With HSE06, we obtain for the platinum interstitial in corundum (alumina) (charge +1, spin 1/2, about C1 symmetry, nucleus: Pt with 5 O at 2.02 to 2.31 Å and 1 Al at 2.19 Å, part of the defect and with the most spin) a N↑ − N↓ in the atom's Voronoi cell of 0.666 electrons, a s contribution to the site's PAW-sphere spin magnetisation of -0.007 electrons, a p-orbital spin population in the atom's PAW sphere of 0.004 electrons and an integrated d spin density inside the atomic PAW sphere of 0.668 electrons.
With r2SCAN+rVV10, we obtain for the reaction O-V(NEtMe)3* + H2O → O-V(NEtMe)2(OH)* + HNEtMe (co-reactant's ligand exchange; following O-H* + V(NEtMe)4 → O-V(NEtMe)3* + HNEtMe; the grafted V is bonded to one O of the surface) on α-cristobalite SiO2(101) with 4.9 single Si-OH groups per nm² (in-plane supercell area 1.63 nm²) (remark: not checked against measurements) a reactant adsorption energy (negative if bound) of -0.68 eV, an E_rxn (separated products vs. separated reactants) of -0.15 eV, an E_rxn at the most stable site found (separated products vs. separated reactants) of -0.39 eV, an energy change from separated reactants to products still adsorbed on the surface of -0.85 eV and a ΔE_des of the gaseous product of 0.70 eV.
Calculations on amorphous Si2N2O functionalized with 1.7 NH2, 3.4 OH and 3.4 NH nm⁻², plus 5.1 adsorbed HF nm⁻² (1.18 nm² slab cell) with r2SCAN+rVV10 (remark: a rebuilt layer, which a real surface needn't reach; from a provisional projection; one patch of a glass that a learned potential made; the starting surface has a lower form) yield a mean ICOHP of the intact back bonds to N, O before the modification (surface Si bonded to 1 F of the added atoms) of -8.61 eV and a mean ICOHP of the intact back bonds to N, O after the modification (surface Si bonded to 1 F of the added atoms) of -8.98 eV.
Calculations on an H atom (of a hydroxyl; nearest O at 0.984 and 1.94 Å; its O has In at 2.23 Å (which has 6 O), In at 2.26 Å (5 O), In at 2.40 Å (6 O)) at interstitial H (charge +1; as a hydroxyl; nearest metals Ga at 2.5 Å, In at 2.6 Å, In at 2.6 Å, In at 2.8 Å and Zn at 3.2 Å) in amorphous In-Ga-Zn-O (In:Ga:Zn = 2:3:1) with LAK on r2SCAN geometries (remark: such values missed their lab check, which had only other elements; a learned potential made the glass; includes a lasting rearrangement of the glass) yield a ²H quadrupole coupling constant C_Q of 0.240 MHz and a quadrupolar asymmetry parameter η_Q of 0.06.
With DD-PBE0 on HSE06 geometries, we obtain for Si on As's site next to a vacancy of As in zinc-blende GaAs (space group F-43m) (charge -1, spin 1/2, about C1 symmetry, nucleus: Ga with 4 As at 2.45 to 2.46 Å, 4.13 Å from the atom with the most spin) (remark: this charge is never the stable one) a N↑ − N↓ in the atom's Voronoi cell of 0.028 electrons.
With HSE06, we obtain for mercury replacing germanium in rutile germanium dioxide (space group P4_2/mnm) (charge 0, spin 1, about D2h symmetry, nucleus: O with 3 Ge at 1.87 to 1.89 Å, 4.37 Å from the atom with the most spin, mean of 2 alike) a smallest-magnitude principal value of the ¹⁷O hyperfine tensor of -3.73 MHz, a ¹⁷O A-tensor eigenvalue of intermediate magnitude of -3.77 MHz, a ¹⁷O HFC principal value A_ii (greatest in magnitude) of -11.4 MHz and an A_iso^core(¹⁷O) of 1.95 MHz.
With r2SCAN+rVV10, we obtain for an adsorbed Al monomer on compressively strained Cu(100) (3%, biaxial) (remark: this method missed its lab check on metal adatoms) an energy change on adsorbing an isolated atom on the surface (negative if bound) of -3.669 eV.
With r2SCAN on r2SCAN+rVV10 geometries, we obtain for a C atom (bonded to 2 H and 2 C; C-C 1.52 Å) of intact adsorbed BuNH2 on adsorbate-free W(110) (at a coverage of 0.88/nm²) a ground-state QTAIM charge of C of 0.02 e, a final-state partial charge on C from Bader analysis, including the charge of the core hole of -1.08 e and a screening electrons gained by the adsorbate with the core hole (Bader count, which overstates charge transfer) of 0.33.
With optB88-vdW//rev-vdW-DF2, we obtain for CoCp(CO)2 adsorbed on Co/Si-terminated CoSi(100) precovered with 1.9 (Cp) per nm² (slab cell with a surface area of 1.56 nm²) (remark: the same calculation in rev-vdW-DF2 missed its lab check on clean surfaces; an adsorbed state may be short-lived) an adsorption energy ΔE_ads (exothermic negative) of -2.01 eV and an adsorption energy penalty vs. the clean surface (positive = weaker binding) of 0.26 eV.
With RPBE, we obtain for diffusion of the Si vacancy along the coincidence interface of tetragonal MoSi2(110) with bcc Ta(110) (CSL-type match of 3:7 surface cells, in-plane rotation 24.7°, Ta strain 1.4% and -3.1%) (remark: the same calculation in r2SCAN missed its lab check; an idealized interface) a defect segregation energy with respect to bulk MoSi2 (negative = bound) of -0.11 eV.
With HSE06+D3(BJ)//r2SCAN+rVV10, we obtain for a cluster of 6 Co atoms on Si(111) with each top Si atom bonded to one CH3 (no reaction with the surface) (remark: the same calculation in r2SCAN+rVV10 missed its lab check; may include a change of the surface itself; an atom lies within the surface; the lowest form lies wholly beneath the top layer; another search's cluster is lower in this method; a larger cell may hold a lower, longer shape; the program warned about an electronic state; the flat form isn't level) an energy change on going from the flat-lying to the heaped or upright form of -0.81 eV.
With r2SCAN with half a core hole, we obtain for an O atom (neighbours Zn at 1.88 Å (which has 3 O), In at 2.06 Å (4 O), In at 2.12 Å (5 O); 2.43 Å from the defect) at an O vacancy (charge +2; the missing O was bonded to 3 In and 1 Ga; nearest metals In at 2.4 Å, In at 2.5 Å, Ga at 2.6 Å, In at 2.8 Å and Zn at 3.4 Å) in amorphous In-Ga-Zn oxide (In:Ga:Zn = 5:1:6) (1 eV broadening, energy scale calibrated to ZnO's measured peak) (remark: not checked against measurements; a learned potential made the glass) a cross section at the 1st of 3 maxima in the O K-edge NEXAFS spectrum of 1.17 Mb, a X-ray absorption cross-section σ at the 2nd of 3 O K-edge peaks of 0.76 Mb and an O K-edge absorption cross section at the 3rd of 3 peaks of 0.49 Mb.
Calculations on gaseous LaCp2(SiH3) (name: bis(cyclopentadienyl)(silyl)lanthanum) with ωB97X-D3(BJ) yield a zero-point energy of 5.223 eV.
With rev-vdW-DF2, we obtain for Ir(100) with adsorbed SiF3 a closest Si(ads)–Ir(surf) contact of 2.34 angstrom and a d_F–Si of the adsorbed species of 1.60 angstrom.
With PBEsol on HSE06 geometries, we obtain for Ti on Hf's site next to Y on Zr's site in HfZrO4 (space group Pc) (polar orthorhombic phase, Hf and Zr in alternate (001) planes, charge 0, spin 1/2, about C1 symmetry, nucleus: Ti with 7 O at 1.93 to 2.29 Å, part of the defect, 2.03 Å from the atom with the most spin) (remark: a lower, rearranged state exists) a N↑ − N↓ in the atom's Voronoi cell of -0.030 electrons.
With r2SCAN, we obtain for an H atom (neighbours Zn at 1.67 Å (which has 4 O), Zn at 1.79 Å (4 O), Zn at 2.04 Å (4 O); nearest O at 2.36 and 2.39 Å) at an O vacancy with one H 4.2 Å away (charge -1; as H on metal; the missing O was bonded to 1 In and 3 Zn; the metals nearest to the vacant site are Ga at 1.5 Å, In at 1.8 Å, Zn at 2.5 Å, Zn at 2.6 Å and Zn at 3.3 Å) in amorphous In-Ga-Zn oxide (In:Ga:Zn = 1:1:4) (remark: such values missed their lab check, which had only other elements; a learned potential made the glass; metals trap two of the electrons, and in HSE06 such forms are almost never as stable as charge +1) a ²H quadrupole coupling constant C_Q of 0.052 MHz and a quadrupolar asymmetry parameter η_Q of 0.34.
With HSE06-D3(BJ)//r2SCAN+rVV10, we obtain for the etch step (*GeH)(*Si)2SiH + Cl2(g) → (*Si)2SiHCl + *GeHCl (Cl2 breaking the Si-Ge dimer bond) on Si0.5Ge0.5(100)-(2×1), with one H on each dimer atom (at the Si that starts bonded to H at 1.49, Si at 2.35, Si at 2.36 and Ge at 2.46 Å, whose 2.46 Å bond breaks, 1.22 nm² cell) (remark: not checked against measurements; one random arrangement of the alloy) an E_ads of the reactant (negative if bound) of -0.25 eV and an energy change on forming the product from the separated reactants at the most favourable site identified of -3.43 eV.
With r2SCAN+rVV10, we obtain for a 6-atom tantalum nucleus on the surface of monolayer MoSe2 (no reaction with the surface) (remark: this method missed its lab check; rests on an intact structure that is metastable against reacting with the surface; the flat form isn't level) an energy change on going from the flat-lying to the heaped or upright form of -3.88 eV.
Calculations on the complex formed by fluorine replacing oxygen and barium replacing hafnium in baddeleyite-type hafnium oxide (3-fold Hf-coordinated O site, mean distance 2.08 Å, total magnetic moment 1 μB for q = +2 and 0 μB for q = +1) with r2SCAN (remark: one charge would lose its carrier to a band) yield an offset ΔQ of the potential energy curve minima for charge states +2 and +1 of 3.19 amu^½ Å and a maximum atomic displacement between charge states +2 and +1 of 0.18 angstrom.
With r2SCAN+rVV10, we obtain for the reaction Al-O + H2 → Al-H + H-O of one molecule with one Al-O bond in amorphous Zr2Al2O7 (at one 1.86 Å bond picked for a low transition state, with the attacked Al bonded to 5 O, and the leaving O to 2 Al and 2 Zr at angles of 90°, 132° and 140° to the bond) (remark: a learned potential made the glass; rough, as the saddle's unstable mode wasn't resolved) a ZPE correction to the TS energy (relative to the gas-phase molecule and the empty glass) of 0.20 eV.
Calculations on TaCl5 + GeH4 → TaHCl4 + GeH3Cl (gas-phase ligand exchange) with ωB97M-V//ωB97X-D3(BJ) yield an Eckart tunneling coefficient of the highest-lying transition state at 100 °C of 1, an Eckart tunneling coefficient of the highest-lying transition state at 200 °C of 1, an Eckart tunneling coefficient of the highest-lying transition state at 300 °C of 1 and an Eckart tunneling coefficient of the highest-lying transition state at 400 °C of 1.
With r2SCAN, we obtain for the lithium interstitial in Nb4N3 (space group I4/mmm) a QTAIM atomic charge q(Li) of 0.72 e, a magnetic moment on the Li atom of 0 μ_B, a trace of the relaxation volume tensor of 7.1 Å^3 and a nearest Li–Nb separation of 2.26 angstrom.
With optB88-vdW on rev-vdW-DF2 geometries, we obtain for an ordered monolayer of the amine C4H11N (R-NH2 → RNH2*, R = butyl) on bare tetragonal SrTiO3(001), TiO2-ended (remark: this kind of calculation missed its lab check) a molecular surface concentration (3.3 or 4.95, whichever has the lower energy per molecule) of 3.30 molecules/nm².
With transition-state theory with Eckart tunneling on PW6B95-D3(BJ)//ωB97X-D3(BJ), we obtain for the gas-phase protolysis Pt(CH3)3Cp + HCOOH → Pt(HCOO)(CH3)3 + CpH (remark: the same calculation in ωB97M-V missed its lab check on rates; part of the path wasn't followed, so the barrier may be higher) a common logarithm of the high-pressure limiting rate coefficient in cm³ molecule⁻¹ s⁻¹ at 100 °C of -26.0, a common logarithm of the high-pressure limiting rate coefficient in cm³ molecule⁻¹ s⁻¹ at 200 °C of -23.8, a common logarithm of the high-pressure limiting rate coefficient in cm³ molecule⁻¹ s⁻¹ at 300 °C of -22.3 and a common logarithm of the high-pressure limiting rate coefficient in cm³ molecule⁻¹ s⁻¹ at 400 °C of -21.2.
With HSE06//r2SCAN+rVV10, we obtain for one B atom adsorbed on a monolayer of h-BN (remark: the same calculation in r2SCAN+rVV10 missed its lab check on barriers) an adatom migration barrier for hopping in the most favourable direction of 0.322 eV.
Calculations on the oxidative attack of H2O2 on the Al–P bond of the AlCl2(H2O)–PH2 cluster model of AlP in water (3 additional explicit water molecules, 1 M etchant, stepwise oxidation) with r2SCAN-D4/SMD//B3LYP-D4 (remark: this method missed its lab check; the change with temperature is unreliable; the metal has fewer neighbors than in many solids, so may react far more easily than its film; the metal may hold too few waters; ωB97M-V's barriers on metals are below measured ones) yield a log10 of the Eyring rate constant per bond (s⁻¹) at 80 °C and 1 M etchant of 7.5.
Calculations on manganese replacing tantalum in Ta4N5 (space group I4/m) (Δμ_i ≤ 0 and vacancy E_f ≥ 0 as the only bounds on the rich limits, no limits from other compounds) with PBEsol on r2SCAN geometries (remark: not checked against measurements) yield a Mn impurity formation energy in the Ta-rich limit, referenced to bulk Mn of 2.57 eV and a Mn impurity formation energy in the N-rich limit, referenced to bulk Mn of -0.27 eV.
With DD-PBE0 on r2SCAN geometries, we obtain for an extra Ga atom in densified amorphous SiO2 (defect charge +1, E_F at mid-gap, mean over cells (lowest-energy site in each)) (remark: not checked against measurements; the glass is a bond-switching model) a dissolution energy with respect to a free Ga atom of -2.12 eV.
With r2SCAN, we obtain for the complex formed by the magnesium vacancy and boron replacing magnesium in magnesium oxide (space group Fm-3m) (charge -1, Cs symmetry, atom: the defect's B, with 3 O and 2 Mg as neighbours) a largest wavenumber from the one-atom partial Hessian (rest of the lattice frozen) of 1108 cm^-1, an Einstein wavenumber along the intermediate principal axis (all other atoms fixed) of 890 cm^-1 and an Einstein wavenumber along the softest principal axis (all other atoms fixed) of 622 cm^-1.
Calculations on an O atom (bonded to 1 In and 2 Ga at 1.82 to 2.07 Å) in amorphous In-Ga-O with In:Ga = 1:2 (no defects, quench #8) with LAK on r2SCAN geometries (remark: such values missed their lab check; a learned potential made the glass) yield an oxygen-17 quadrupolar coupling C_Q of 5.12 MHz.
With r2SCAN+rVV10, we obtain for Ag-doped tetragonal (P42/nmc) HfO2 with Ag on 6.25% of cation sites and compensating vacancies on 4.69% of O sites (unstressed, disorder represented by a single Hf30Ag2O61 quasirandom cell) (remark: this method missed its lab check; the tetragonal cell is distorted, and is tetragonal only on average) an energy relative to the polar o-phase (Pca2_1) of -17.3 meV per formula unit.
Calculations on a regular O atom near the interface of Si4O5N2 on Si(001) (0.6 Å into the Si from interface 2, total charge +1, reaction: H in a bond of the channel → H on the interface's O) with HSE06 + transition-state theory with a kT/h prefactor (remark: one path at one site in one model; an end point may not be fully relaxed; more than one step, with one saddle converged; the reactants have a lower arrangement; not checked against measurements) yield a log10 of the ZPE-corrected forward rate constant in s⁻¹ at 125 °C of -6.6 and a log10 of the ZPE-corrected forward rate constant in s⁻¹ at 400 °C of 1.6.